Computed values

Task: estimate the r2SCAN+D3(BJ) result for Ti on the Sn site (Ti_Sn) in A15 niobium-three-tin (1/8 substitution).
Answer: ΔE_sub 0.49 eV

Task: estimate the hybrid DFT (HSE06) result for Li substituting for Zn (site 1 of 3) in CdZnTe2 (P1) (1 in 6) (remark: doubtful: it includes the strain energy of another functional's geometry).
Answer: ΔE_sub 0.35 eV

Q: What does PET-OMat-S (machine-learned potential) give for Hf substituting for Zr in ZrTiSe4 (P2/m) (1 in 4) (remark: doubtful: it includes the strain energy of another functional's geometry)?
A: The ΔE_sub is 0.01 eV.

Q: What does DFT-PBEsol give for C substituting for N (next to 3 Ga and 1 In) in InGa3N2As2 (R3m) (1 in 8) (remark: doubtful)?
A: The ΔE_sub is 1.02 eV.